First-principles data

- Na2RaSnSe4 (I-42m): HSE06 hybrid DFT hole mass (harmonic mean over directions) 1.043 m_e
- Bi2S3 (P31c): r2SCAN meta-GGA hole mass (harmonic mean over directions) 0.493 m_e
- LiCdInTeSe2 (P1): DFT (PBEsol) hole mass (harmonic mean over directions) 0.335 m_e, shear modulus (Hill average) 12.96 GPa, Young's modulus (Hill average) 34.43 GPa, highest zone-centre vibration of the computed cell 382.3 cm⁻¹, energy of mixing from LiCdInSe3 and LiCdInTe3 in the Cm structure -1.030 meV/atom, Poisson's ratio (Hill average) 0.329
- VH4O2ICl (Cm): r2SCAN meta-GGA (remark: not the ground state; doubtful) hole mass (harmonic mean over directions) 3.955 m_e
- W2S3Se (Cm): optB88-vdW hole mass (harmonic mean over directions) 0.735 m_e
- Mg2NiBr6 (C2/m), sheet, 2 layers: r2SCAN+rVV10 hole mass (harmonic mean over directions) 0.813 m_e, largest spin moment on one atom 1.552 μB
- Mg2HgZnTe4 (P3m1): AM05 hole mass (harmonic mean over directions) 0.241 m_e
- Ag2CdP2S6 (C2/c), 2D sheet, 1-layer slab: rVV10 (remark: doubtful) hole mass (harmonic mean over directions) 0.521 m_e
- Ca3Y3P3Te2S (Cm): GLLB-SC hole mass (harmonic mean over directions) 0.481 m_e
- LiCu2TaS4 (P-42m): LMBJ (remark: doubtful) hole mass (harmonic mean over directions) 1.156 m_e
- Cu2Ga4P2Se3S (C2): r2SCAN+D3(BJ)-ATM hole mass (harmonic mean over directions) 0.296 m_e, energy of mixing from CuGa2PSe2 and CuGa2PS2 in the I-4m2 structure 0.299 meV/atom
- Al5P3As2 (C2): HLE17 hole mass (harmonic mean over directions) 0.368 m_e
- HfO2 (Pbcn): HSE06 hybrid DFT (remark: doubtful) hole mass (harmonic mean over directions) 3.274 m_e
- Cd2Zn3Se2Te3 (Cm): r2SCAN meta-GGA hole mass (harmonic mean over directions) 0.249 m_e
- MgAg2SiTe4 (I-42m): SCAN hole mass (harmonic mean over directions) 0.262 m_e
- CaNbO4 (P-1): DFT (PBEsol) (remark: doubtful) hole mass (harmonic mean over directions) 3.429 m_e